Mg at the Σ13 (431)[-111] symmetric tilt grain boundary in bcc Mo, A = 1.01 nm² per solute / DFT (r2SCAN) (remark: this method missed its lab check) / solute binding energy at the most stable site relative to a substitutional site in bulk Mo, negative if bound: -0.44 eV